When a 2D form of YInSe2Cl2 is calculated with GGA-PBE, the average distance from each atom to its closest neighbor is 2.595 angstrom, the vertical distance between the top and bottom atoms is 3.217 angstrom, the lattice parameter along the a axis is 7.617 angstrom, the unit-cell parameter b is 7.778 angstrom and the average of the 3 shortest interatomic distances from the Se site is 2.749 angstrom.
We ran SevenNet-l3i5 (machine-learned potential) on tetragonal RuIrGeSi [P4mm, tetragonal] (under biaxial strain of -0.5% in the (001) plane) (remark: without LO-TO splitting) and found that its highest optical phonon frequency at Γ is 331 cm⁻¹.
We ran rev-vdW-DF2 on cubic WAg intermetallic [Pm-3m, cubic] (under 2 GPa) and found that its density of electronic states g(E) within roughly 0.2 eV on either side of the Fermi level is 1.246 states/eV per atom and its average Fermi velocity is 3.841 10⁵ m/s.
When GeSi2 [I-4m2] (-1% uniaxial strain along [001]) is calculated with GFN1-xTB (tight binding), the volume per atom is 22.7 Å³ per atom.
We ran GGA-PBEsol on RuRhAl2 [Fm-3m] and found that its E_form is -0.91 eV/atom.
We ran MACE-MPA-0 (machine-learned potential) on orthorhombic Pb3ZrSn2O9 (lead zirconium tin oxide) [Cmmm, orthorhombic] and found that its volume per atom is 14.3 Å³ per atom.
We ran GGA-PBEsol on cubic LuMg2 intermetallic [Fd-3m, cubic] and found that its mass per unit volume is 5.104 g/cc, its average distance from each atom to its closest neighbor is 3.122 angstrom, its lattice parameter along the a axis is 8.349 angstrom and its average of the 16 shortest interatomic distances from the Lu site is 3.500 angstrom.
We ran PET-OMat-S (machine-learned potential) on CdAg6Cl8 [Fm-3m] and found that its lowest zone-center optical phonon frequency (negative if imaginary) is 32.11 cm⁻¹.